When ZrTiZn4 [F-43m] (+2.25% biaxial strain in the (001) plane, other dimensions held) is calculated with GGA-PBEsol, the lowest optical phonon at the zone centre (negative if imaginary) is 93.59 cm⁻¹.

We ran PET-OMAD-S (machine-learned potential) on orthorhombic MgSO$_{4}$ [Cmcm, orthorhombic] and found that its shear modulus (Hill average) is 51.88 GPa, its Young's modulus (Hill average) is 124.7 GPa, its Poisson's ratio (Hill average) is 0.202, its longitudinal speed of sound in a polycrystal is 6.812 km/s, its transverse speed of sound in a polycrystal is 4.162 km/s and its elastic Debye temperature is 613.0 K.

When SnPbSeTe [Pmn21] is calculated with rVV10, the lowest optical phonon at the zone centre (negative if imaginary) is 14.94 cm⁻¹.

We ran r²SCAN+D3(BJ) on monoclinic Cu$_{2}$ZnSiSSe$_{3}$ [Cm, monoclinic] ((001) biaxial strain, ε = +1.6%) and found that its volume is 20.1 Å³/atom.